Simulation summary

| Compound | Symmetry | Theory | Calculated E_g,dir − E_g (G0W0+SOC) [eV] |
|---|---|---|---|
| Li2GeO3 (lithium metagermanate) | Cmc2_1 | G₀W₀@r2SCAN (with r2SCAN's spin-orbit coupling added) | 0.03 |
| MgHgO2 | R-3m | G₀W₀@r2SCAN (with r2SCAN's spin-orbit coupling added) | 0.55 |
| Ba2Bi2O5 | P2_1/c | G₀W₀@r2SCAN (with r2SCAN's spin-orbit coupling added) | 0.06 |